Computed values

## amorphous SiO2 with 4.1 Si-CH3 per nm², N atom (in F2N; bonded to 2 F, and to C of the surface) of reacted NF3 (split into CH3F2N (with CH3 from the slab, with no bond to the surface) and F (on Si)), coverage 0.69 per nm²
r2SCAN ΔSCF on r2SCAN+rVV10 geometries results
remark: not checked against measurements; one small patch, and a learned potential made the glass; other products may be lower
nitrogen 1s core-electron binding energy shift (ΔCEBE) from N bonded to 3 F in gaseous NF3: -4.39 eV
initial-state contribution to the nitrogen 1s chemical shift from nitrogen with 3 bonded fluorine neighbours in NF3 vapour: -3.13 eV
final-state effect on the N 1s core-electron binding energy shift from N bonded to 3 F in gaseous NF3: -1.26 eV

## Si3N4(0001) (β phase, NH2: 6.0 nm⁻², NH: 6.0 nm⁻²), N atom (in C3H12HfN3; bonded to 2 H and Hf; one of 2 alike) of the adsorbed product of the step N-Hf(NH2)(NEtMe)2* + NH3 → N-Hf(NH2)2(NEtMe)* + HNEtMe (earlier: Hf(NEtMe)4 binds at N-H and loses NEtMe as HNEtMe, then NH3 replaces the grafted group's NEtMe with NH2, releasing HNEtMe), coverage 0.67 per nm²
PBEsol ΔSCF on r2SCAN+rVV10 geometries results
remark: not checked against measurements; the product may have lower forms
nitrogen 1s core-electron binding energy shift (ΔCEBE) from N bonded to 3 H in gaseous NH3: -4.09 eV